Computed values

RbGeBi (space group P63mc, no. 186) by PET-OMAD-S (machine-learned potential) → average volume per atom 35.7 Å3/atom